Calculated properties

When a Ga atom (neighbours O at 1.82, 1.83 and 1.86 Å; nearest metal Zn at 2.98 Å; 1.74 Å from the defect) with the most spin in its sphere at an O vacancy (charge +1; the missing O was bonded to 3 Ga and 1 Zn; nearest metals Ga at 1.7 Å, Ga at 1.9 Å, Ga at 2.3 Å, Zn at 2.4 Å and Ga at 3.1 Å) in amorphous ternary oxide containing gallium and zinc in a mole ratio of 1 to 2 is calculated with HSE06 on r2SCAN geometries (remark: a learned potential made the glass; this form is never the stable one in HSE06), the s-like net spin within the atom's PAW radius is 0.044 electrons, the p-electron spin moment of the atom within its PAW sphere is 0.080 electrons and the d component of the site-projected spin magnetisation (PAW sphere) is 0.014 electrons.

We ran HSE06 on r2SCAN geometries on a Ga atom (neighbours O at 1.97, 1.97, 2.00 and 2.16 Å; nearest metal Zn at 2.93 Å; 1.99 Å from the defect) with the most spin in its sphere at an O vacancy holding one H (charge 0; as H on metal; the missing O was bonded to 1 In, 1 Ga and 1 Zn; nearest metals Zn at 1.7 Å, Ga at 2.0 Å, In at 2.6 Å, Ga at 3.1 Å and Ga at 3.3 Å) in a-InGaZnO (In:Ga:Zn = 1:2:1) (remark: a learned potential made the glass; it may ionize in a larger cell; this form is never the stable one in HSE06) and found that its s-like net spin within the atom's PAW radius is 0.168 electrons, its p-electron spin moment of the atom within its PAW sphere is 0.102 electrons and its d component of the site-projected spin magnetisation (PAW sphere) is 0.005 electrons.

We ran HSE06 on r2SCAN geometries on an In atom (neighbours O at 2.04, 2.11 and 2.11 Å; nearest metal Zn at 2.97 Å; 1.75 Å from the defect) with the most spin in its sphere at an O vacancy holding one H (charge 0; as H on metal; the missing O was bonded to 2 In and 2 Zn; nearest metals In at 1.7 Å, In at 2.1 Å, Zn at 2.5 Å, Zn at 2.7 Å and Zn at 2.9 Å) in amorphous In-Ga-Zn oxide (In:Ga:Zn = 5:1:6) (remark: a learned potential made the glass; it may ionize in a larger cell; this form is never the stable one in HSE06) and found that its s-like net spin within the atom's PAW radius is 0.161 electrons, its p-electron spin moment of the atom within its PAW sphere is 0.097 electrons and its d component of the site-projected spin magnetisation (PAW sphere) is 0.003 electrons.

When an H atom (neighbours Ga at 1.69 Å (which has 3 O), Zn at 1.76 Å (3 O); nearest O at 2.62 and 2.73 Å) at an O vacancy holding one H (charge 0; as H on metal; the missing O was bonded to 1 In, 1 Ga and 2 Zn; nearest metals Ga at 1.9 Å, Zn at 2.0 Å, Zn at 2.3 Å, In at 2.8 Å and Ga at 3.6 Å) in a-InGaZnO (In:Ga:Zn = 1:3:6) is calculated with HSE06 on r2SCAN geometries (remark: a learned potential made the glass; it may ionize in a larger cell; this form is never the stable one in HSE06), the s-like net spin within the atom's PAW radius is 0.003 electrons.

When a Ga atom (neighbours O at 1.89, 1.89 and 1.94 Å; nearest metal In at 2.99 Å; 1.88 Å from the defect) with the most spin in its sphere at an O vacancy holding one H (charge 0; as H on metal; the missing O was bonded to 2 In and 1 Ga; nearest metals Ga at 1.9 Å, In at 2.3 Å, Zn at 2.7 Å, In at 2.7 Å and In at 3.6 Å) in amorphous InGaZnO4 generated with a cooling rate of 270 K/ps is calculated with HSE06 on r2SCAN geometries (remark: a learned potential made the glass; it may ionize in a larger cell; this form is never the stable one in HSE06), the s-like net spin within the atom's PAW radius is 0.216 electrons, the p-electron spin moment of the atom within its PAW sphere is 0.133 electrons and the d component of the site-projected spin magnetisation (PAW sphere) is -0.002 electrons.

When an H atom (neighbours Ga at 1.74 Å (which has 4 O), Zn at 1.74 Å (3 O); nearest O at 2.52 and 2.54 Å) at an O vacancy holding one H (charge 0; as H on metal; the missing O was bonded to 2 Ga and 2 Zn; nearest metals Zn at 1.8 Å, Ga at 1.9 Å, Ga at 2.0 Å, Zn at 2.2 Å and Ga at 3.3 Å) in amorphous ternary oxide containing gallium and zinc in a mole ratio of 5 to 1 is calculated with HSE06 on r2SCAN geometries (remark: a learned potential made the glass; it may ionize in a larger cell; this form is never the stable one in HSE06), the s-like net spin within the atom's PAW radius is 0.026 electrons.

We ran HSE06 on r2SCAN geometries on an In atom (neighbours O at 2.04, 2.10, 2.10 and 2.32 Å; nearest metal In at 3.16 Å; 1.62 Å from the defect) at an O vacancy with one H 3.3 Å away (charge 0; as H on metal; the missing O was bonded to 3 In; the metals nearest to the vacant site are In at 1.6 Å, In at 2.1 Å, In at 2.4 Å, In at 3.1 Å and In at 3.8 Å) in In2O3 in the amorphous state (remark: a learned potential made the glass; this form is never the stable one in HSE06) and found that its s-like net spin within the atom's PAW radius is 0.049 electrons, its p-electron spin moment of the atom within its PAW sphere is 0.041 electrons and its d component of the site-projected spin magnetisation (PAW sphere) is 0.011 electrons.

We ran r2SCAN on an In atom (neighbours O at 2.01, 2.03 and 2.14 Å; nearest metal Zn at 2.88 Å; 2.89 Å from the defect) with the most spin in its sphere at an O vacancy holding one H (charge 0; as H on metal; the missing O was bonded to 1 In and 2 Zn; nearest metals Zn at 1.6 Å, In at 2.1 Å, Zn at 2.3 Å, In at 2.9 Å and Zn at 3.4 Å) in amorphous In-Zn oxide (In:Zn = 1:1) (remark: a learned potential made the glass; this form is never the stable one in HSE06) and found that its s-like net spin within the atom's PAW radius is 0.088 electrons, its p-electron spin moment of the atom within its PAW sphere is 0.087 electrons and its d component of the site-projected spin magnetisation (PAW sphere) is 0.005 electrons.

We ran HSE06 on r2SCAN geometries on an In atom (neighbours O at 2.05, 2.12, 2.12 and 2.14 Å; nearest metal Ga at 2.97 Å; 1.92 Å from the defect) at an O vacancy with one H 3.2 Å away (charge 0; as H on metal; the missing O was bonded to 2 Ga and 1 Zn; the metals nearest to the vacant site are Ga at 1.8 Å, In at 1.9 Å, Zn at 1.9 Å, Ga at 3.2 Å and Ga at 3.3 Å) in a-InGaZnO (In:Ga:Zn = 2:1:1) (remark: a learned potential made the glass; this form is never the stable one in HSE06) and found that its s-like net spin within the atom's PAW radius is 0.030 electrons, its p-electron spin moment of the atom within its PAW sphere is 0.037 electrons and its d component of the site-projected spin magnetisation (PAW sphere) is 0.016 electrons.

When an O atom (neighbours Ga at 1.89 Å (which has 4 O), Zn at 2.00 Å (4 O), In at 2.10 Å (5 O), Ga at 2.20 Å (3 O); 3.98 Å from the defect) at an O vacancy holding one H (charge 0; as H on metal; the missing O was bonded to 1 In, 1 Ga and 1 Zn; nearest metals In at 2.0 Å, Zn at 2.2 Å, Ga at 2.4 Å, Zn at 3.1 Å and Zn at 3.2 Å) in a-InGaZnO (In:Ga:Zn = 1:1:2) is calculated with HSE06 on r2SCAN geometries (remark: a learned potential made the glass; it may ionize in a larger cell; this form is never the stable one in HSE06), the s-like net spin within the atom's PAW radius is 0.007 electrons and the p-electron spin moment of the atom within its PAW sphere is 0.032 electrons.

We ran HSE06 on r2SCAN geometries on a Ga atom (neighbours O at 1.86, 1.93, 1.94, 2.04 and 2.26 Å; H at 1.85 Å; nearest metal Zn at 2.84 Å; 1.85 Å from the defect) at an O vacancy holding one H (charge 0; as H on metal; the missing O was bonded to 2 Ga; nearest metals Ga at 1.7 Å, Ga at 2.1 Å, Ga at 2.7 Å, Zn at 2.8 Å and Zn at 3.1 Å) in a-InGaZnO (In:Ga:Zn = 1:4:1) (remark: a learned potential made the glass; it may ionize in a larger cell; this form is never the stable one in HSE06) and found that its s-like net spin within the atom's PAW radius is 0.016 electrons, its p-electron spin moment of the atom within its PAW sphere is 0.021 electrons and its d component of the site-projected spin magnetisation (PAW sphere) is 0.009 electrons.

We ran LAK on r2SCAN geometries on an O atom (neighbours Ga at 1.90 Å (which has 4 O), In at 2.11 Å (5 O), In at 2.25 Å (5 O), In at 2.29 Å (4 O); 2.61 Å from the defect) at an O vacancy with one H 3.4 Å away (charge 0; as H on metal; the missing O was bonded to 2 In and 2 Ga; the metals nearest to the vacant site are In at 2.2 Å, In at 2.3 Å, Zn at 2.4 Å, In at 2.7 Å and Ga at 3.2 Å) in amorphous In-Ga-Zn oxide (In:Ga:Zn = 2:3:1) (remark: a learned potential made the glass; this form is never the stable one in HSE06) and found that its s-like net spin within the atom's PAW radius is 0.017 electrons and its p-electron spin moment of the atom within its PAW sphere is 0.056 electrons.

We ran r2SCAN on a Ga atom (neighbours O at 1.80, 1.80 and 1.92 Å; nearest metal Ga at 2.80 Å; 1.65 Å from the defect) with the most spin in its sphere at an O vacancy with one H 3.6 Å away (charge 0; as H on metal; the missing O was bonded to 2 Ga and 1 Zn; the metals nearest to the vacant site are Ga at 1.6 Å, Ga at 1.8 Å, Zn at 2.1 Å, Ga at 3.2 Å and Ga at 3.3 Å) in amorphous ternary oxide containing gallium and zinc in a mole ratio of 2 to 1 (remark: a learned potential made the glass; this form is never the stable one in HSE06) and found that its s-like net spin within the atom's PAW radius is 0.055 electrons, its p-electron spin moment of the atom within its PAW sphere is 0.093 electrons and its d component of the site-projected spin magnetisation (PAW sphere) is 0.015 electrons.

We ran LAK on r2SCAN geometries on an In atom (neighbours O at 2.07, 2.16, 2.19, 2.25 and 2.32 Å; nearest metal Ga at 2.97 Å; 2.25 Å from the defect) at an O vacancy holding one H (charge 0; as H on metal; the missing O was bonded to 2 In and 2 Zn; nearest metals In at 1.9 Å, Zn at 2.2 Å, In at 2.3 Å, Zn at 2.3 Å and In at 3.3 Å) in a-InGaZnO (In:Ga:Zn = 4:2:3) (remark: a learned potential made the glass; this form is never the stable one in HSE06) and found that its s-like net spin within the atom's PAW radius is 0.034 electrons, its p-electron spin moment of the atom within its PAW sphere is 0.035 electrons and its d component of the site-projected spin magnetisation (PAW sphere) is 0.007 electrons.

When a Ga atom (neighbours O at 1.84, 1.84 and 1.91 Å; H at 1.61 Å; nearest metal Ga at 3.20 Å; 1.61 Å from the defect) at an O vacancy holding one H (charge 0; as H on metal; the missing O was bonded to 1 In and 2 Ga; nearest metals Ga at 1.8 Å, In at 2.1 Å, Ga at 2.8 Å, In at 3.5 Å and Ga at 3.7 Å) in amorphous ternary oxide containing indium and gallium in a mole ratio of 1 to 1 is calculated with HSE06 on r2SCAN geometries (remark: a learned potential made the glass; it may ionize in a larger cell; this form is never the stable one in HSE06), the s-like net spin within the atom's PAW radius is 0.002 electrons, the p-electron spin moment of the atom within its PAW sphere is 0.007 electrons and the d component of the site-projected spin magnetisation (PAW sphere) is 0.000 electrons.

We ran HSE06 on r2SCAN geometries on a Zn atom (neighbours O at 1.95, 2.01, 2.03 and 2.15 Å; nearest metal Zn at 2.73 Å; 5.11 Å from the defect) at an O vacancy holding one H (charge 0; as H on metal; the missing O was bonded to 2 Ga and 1 Zn; nearest metals Ga at 1.7 Å, Zn at 2.0 Å, Ga at 2.9 Å, Zn at 3.0 Å and Zn at 3.3 Å) in amorphous ternary oxide containing gallium and zinc in a mole ratio of 1 to 5 (remark: a learned potential made the glass; it may ionize in a larger cell; this form is never the stable one in HSE06) and found that its s-like net spin within the atom's PAW radius is 0.003 electrons, its p-electron spin moment of the atom within its PAW sphere is 0.002 electrons and its d component of the site-projected spin magnetisation (PAW sphere) is 0.000 electrons.

We ran HSE06 on r2SCAN geometries on a Ga atom (neighbours O at 1.84, 1.84 and 1.87 Å; nearest metal Zn at 2.79 Å; 1.93 Å from the defect) with the most spin in its sphere at an O vacancy with one H 3.9 Å away (charge 0; as H on metal; the missing O was bonded to 2 Ga and 1 Zn; the metals nearest to the vacant site are Zn at 1.4 Å, Ga at 1.9 Å, Ga at 2.3 Å, Zn at 3.1 Å and Zn at 3.7 Å) in a-InGaZnO (In:Ga:Zn = 1:3:2) (remark: a learned potential made the glass; this form is never the stable one in HSE06) and found that its s-like net spin within the atom's PAW radius is 0.079 electrons, its p-electron spin moment of the atom within its PAW sphere is 0.116 electrons and its d component of the site-projected spin magnetisation (PAW sphere) is 0.009 electrons.

We ran HSE06 on r2SCAN geometries on an O atom (neighbours Ga at 1.87 Å (which has 5 O), Ga at 1.91 Å (3 O), Zn at 1.98 Å (4 O); 2.33 Å from the defect) at an O vacancy holding one H (charge 0; as H on metal; the missing O was bonded to 2 Ga and 2 Zn; nearest metals Ga at 1.7 Å, Ga at 1.9 Å, Zn at 2.2 Å, Zn at 2.4 Å and Zn at 3.5 Å) in amorphous ternary oxide containing gallium and zinc in a mole ratio of 1 to 1 (remark: a learned potential made the glass; this form is never the stable one in HSE06) and found that its s-like net spin within the atom's PAW radius is 0.005 electrons and its p-electron spin moment of the atom within its PAW sphere is 0.050 electrons.

When an In atom (neighbours O at 2.16, 2.17, 2.22 and 2.23 Å; nearest metal Ga at 3.14 Å; 4.79 Å from the defect) with the most spin in its sphere at an O vacancy holding one H (charge 0; as H on metal; the missing O was bonded to 1 In and 2 Ga; nearest metals Ga at 1.9 Å, In at 2.2 Å, Ga at 2.3 Å, Ga at 3.1 Å and Ga at 3.5 Å) in amorphous ternary oxide containing indium and gallium in a mole ratio of 1 to 5 is calculated with LAK on r2SCAN geometries (remark: a learned potential made the glass; this form is never the stable one in HSE06), the s-like net spin within the atom's PAW radius is 0.125 electrons, the p-electron spin moment of the atom within its PAW sphere is 0.079 electrons and the d component of the site-projected spin magnetisation (PAW sphere) is 0.005 electrons.

When an O atom (neighbours Ga at 1.85 Å (which has 5 O), Ga at 1.87 Å (4 O), Ga at 1.91 Å (3 O); 5.02 Å from the defect) at an O vacancy holding one H (charge 0; as H on metal; the missing O was bonded to 3 Ga; nearest metals Ga at 1.9 Å, Ga at 2.1 Å, Ga at 2.1 Å, Ga at 3.1 Å and Ga at 3.6 Å) in amorphous Ga2O3 is calculated with LAK on r2SCAN geometries (remark: a learned potential made the glass; this form is never the stable one in HSE06), the s-like net spin within the atom's PAW radius is 0.012 electrons and the p-electron spin moment of the atom within its PAW sphere is 0.053 electrons.

We ran HSE06 on r2SCAN geometries on an O atom (neighbours In at 2.02 Å (which has 4 O), In at 2.17 Å (6 O), In at 2.18 Å (6 O); 3.15 Å from the defect) at an O vacancy with one H 2.3 Å away (charge 0; as H on metal; the missing O was bonded to 3 In and 1 Zn; the metals nearest to the vacant site are In at 1.9 Å, In at 2.0 Å, In at 2.7 Å, Zn at 2.7 Å and In at 3.4 Å) in a-InGaZnO (In:Ga:Zn = 5:1:3) (remark: a learned potential made the glass; the structure isn't a minimum in HSE06; this form is never the stable one in HSE06) and found that its s-like net spin within the atom's PAW radius is 0.005 electrons and its p-electron spin moment of the atom within its PAW sphere is 0.061 electrons.

We ran LAK on r2SCAN geometries on a Ga atom (neighbours O at 1.82, 1.86 and 2.00 Å; nearest metal Zn at 2.55 Å; 1.9 Å from the defect) with the most spin in its sphere at an O vacancy holding one H (charge 0; as H on metal; the missing O was bonded to 1 In, 1 Ga and 2 Zn; nearest metals Zn at 1.9 Å, Ga at 1.9 Å, Zn at 2.4 Å, In at 2.4 Å and Ga at 2.6 Å) in a-InGaZnO (In:Ga:Zn = 3:2:1) (remark: a learned potential made the glass; this form is never the stable one in HSE06) and found that its s-like net spin within the atom's PAW radius is 0.102 electrons, its p-electron spin moment of the atom within its PAW sphere is 0.122 electrons and its d component of the site-projected spin magnetisation (PAW sphere) is 0.008 electrons.

When an In atom (neighbours O at 1.98, 1.99, 2.08 and 2.10 Å; nearest metal In at 3.20 Å; 5.45 Å from the defect) at an O vacancy holding one H (charge 0; as H on metal; the missing O was bonded to 2 In and 1 Ga; nearest metals Ga at 2.1 Å, In at 2.4 Å, In at 2.8 Å, In at 3.2 Å and In at 3.5 Å) in a-InGaZnO (In:Ga:Zn = 10:1:1) is calculated with HSE06 on r2SCAN geometries (remark: a learned potential made the glass; it may ionize in a larger cell; this form is never the stable one in HSE06), the s-like net spin within the atom's PAW radius is 0.004 electrons, the p-electron spin moment of the atom within its PAW sphere is 0.000 electrons and the d component of the site-projected spin magnetisation (PAW sphere) is 0.000 electrons.

We ran r2SCAN on an H atom (neighbours In at 1.78 Å (which has 4 O), In at 2.12 Å (4 O), Zn at 2.19 Å (4 O); nearest O at 2.26 and 2.66 Å) at an O vacancy with one H 2.5 Å away (charge 0; as H on metal; the missing O was bonded to 1 In, 1 Ga and 2 Zn; the metals nearest to the vacant site are Ga at 1.8 Å, Zn at 2.1 Å, In at 2.4 Å, Zn at 2.5 Å and Ga at 3.3 Å) in a-InGaZnO (In:Ga:Zn = 1:1:4) (remark: a learned potential made the glass; this form is never the stable one in HSE06) and found that its s-like net spin within the atom's PAW radius is 0.010 electrons.